* monoclinic BaVP2O8 (C2/m): r2SCAN+U largest on-site spin moment (sphere-integrated) 0.80 μB